Calculated properties

At the DD-r²SCANH with spin-orbit coupling level, TlPO₃ (space group P4̄2₁c) shows a calculated band gap of 5.61 eV.